Q: What does r2SCAN+rVV10 give for amorphous Sb41Ge5Te54 (remark: a learned potential made the glass)?
A: The mass per unit volume is 5.822 g/cm3, the elastic modulus (E) is 20.0 GPa, the average CN is 2.68, the mean bond length ⟨d⟩ is 2.873 Å and the E_form is 0.0236 eV atom⁻¹.